Calculated properties

| compound | space group | method | result |
|---|---|---|---|
| TaU3K2O12 | C2/m | r2SCAN+U | Ta–O nearest-neighbor distance 1.98 Å; U–O nearest-neighbor distance 2.06 Å; K–O nearest-neighbor distance 2.82 Å |
| SnCuPdY | F-43m | r2SCAN | Pd–Sn nearest-neighbor distance 2.89 Å; Y–Cu nearest-neighbor distance 2.89 Å; Y–Pd nearest-neighbor distance 2.89 Å |
| MgCd2TeO6 | P21/c | r2SCAN | Te–O nearest-neighbor distance 1.93 Å; Mg–O nearest-neighbor distance 2.07 Å; Cd–O nearest-neighbor distance 2.25 Å |
| vacancy-ordered double perovskite TiCs2Cl6 | - | r2SCAN+rVV10 | Ti–Cl nearest-neighbor distance 2.35 Å; Cs–Cl nearest-neighbor distance 3.59 Å |
| Zn2Au8Cr | C2/m | r2SCAN | Au–Zn nearest-neighbor distance 2.69 Å; Cr–Au nearest-neighbor distance 2.79 Å |
| RhRb2F6 | P-3m1 | r2SCAN | Rh–F nearest-neighbor distance 1.92 Å; Rb–F nearest-neighbor distance 2.95 Å |
| PbZnP2O7 | P21/c | r2SCAN | P–O nearest-neighbor distance 1.52 Å; Zn–O nearest-neighbor distance 2.01 Å; Pb–O nearest-neighbor distance 2.45 Å |
| C3H5N5 | P21/c | r2SCAN+rVV10 | H–N nearest-neighbor distance 1.01 Å; C–H nearest-neighbor distance 1.09 Å; C–N nearest-neighbor distance 1.32 Å |
| Cu2Y | Imma | r2SCAN | NN Cu–Cu separation 2.47 Å; Y–Cu nearest-neighbor distance 2.95 Å |
| CrSm8Te13Cl | Cmc21 | r2SCAN+rVV10 | Cr–Te nearest-neighbor distance 2.70 Å; Sm–Cl nearest-neighbor distance 2.84 Å; Sm–Te nearest-neighbor distance 3.12 Å |
| MoAl5 | P321 | r2SCAN | NN Al–Al separation 2.70 Å; Mo–Al nearest-neighbor distance 2.70 Å |
| Pu3Sr5O12 | P-62m | r2SCAN | Pu–O nearest-neighbor distance 2.08 Å; Sr–O nearest-neighbor distance 2.47 Å |